| Compound | Space group | System | Theory | Remark | Average electron effective mass [mₑ] | experimental value |
|---|---|---|---|---|---|---|
| SrSnMoO6 | P312 | - | r2SCAN meta-GGA | - | 0.85 | - |
| Cu2AlGaO4 | P-3m1 | - | DFT-LDA | - | 0.56 | - |
| Rb2SrPbBr6 | P21/c | -3.6% uniaxial strain parallel to [100] | GGA-PBE | - | 0.38 | - |
| defect chalcopyrite CdAl2S4 | I-4 | -1.2% biaxial strain in the (110) plane | PBEsol+D3 | - | 0.27 | - |
| ordered Sn0.5Si0.5O2 | Pmma | at p = 1.5 GPa | GGA-PBE | - | 0.51 | - |
| Mg2SnSiO6 | R3 | - | GGA-PBEsol | - | 0.37 | - |
| β-tridymite SiO2 | - | - | PBE+D4 | - | 0.57 | SiO2 (amorphous): electron mass 0.5 m_e (film, tunnelling effective mass, thermally grown thin oxide, Fowler-Nordheim tunnelling) |
| ordered GaSe0.5S0.5 | P63mc | +1.5% biaxial strain parallel to (0001) | PBE+D3(BJ) | - | 0.14 | - |
| HfSi7C8 | Pm | - | r2SCAN meta-GGA | - | 0.60 | - |
| AlBN2 | Pmm2 | at p = 6 GPa | r²SCAN+rVV10 | - | 0.61 | - |
| ordered Hf0.25Ti0.75O2 | C2/m | [100]–[010] shear strain: +2.25% | optB88-vdW | doubtful | 0.96 | - |
| Sr3CdF8 | Pm-3m | - | GGA-PBEsol | - | 0.58 | - |
| YSc3GaN5 | Cm | - | GGA-PBEsol | - | 0.27 | - |
| HfSn3O8 | Cmmm | - | GGA-PBEsol | - | 0.19 | - |
| wurtzite AlP | P63mc | ε_biax = -3.6% in the (11-20) plane, all other strains zero | r2SCAN meta-GGA | - | 0.32 | - |
| SrSnO2 | P4mm | - | DFT-LDA | doubtful: it relaxed to a cell whose proportions differ from the given one's by over 8% | 0.24 | - |
| In2Ge2O7 | Fd-3m | +2.4% biaxial strain parallel to (001) | GLLB-SC | - | 0.23 | - |
| CdSn2ZnO4 | P4mm | at 1.5 GPa | DFT-LDA | doubtful | 0.47 | - |
| cubic perovskite PbZrO3 | - | - | RPBE | - | 0.27 | - |
| defect chalcopyrite ZnGa2S4 | - | +1% uniaxial strain parallel to [100] | GLLB-SC | - | 0.25 | - |
| NaReO4 | I41/amd | - | DFT-LDA | - | 3.00 | - |
| PbCa2F6 | P-3m1 | - | GLLB-SC | - | 1.15 | - |
| ScInN2 | P4/mmm | +1.5% uniaxial strain along [001] | optB88-vdW | doubtful: the gap is so narrow that the bands may be inverted | 0.07 | - |
| Cd7S3Se2Te2 | Imm2 | ε_biax = +1% in the (010) plane, all other strains zero | GGA-PBE | - | 0.06 | - |